DFT results

orthorhombic GeNb2Mo2S8 (Imm2) | r2SCAN+rVV10 | atomic volume: 18.5 A^3/atom
(10-10) hexagonal Cr2MnN3 surface (P6_322) | r²SCAN | specific surface energy: 2.39 J/m2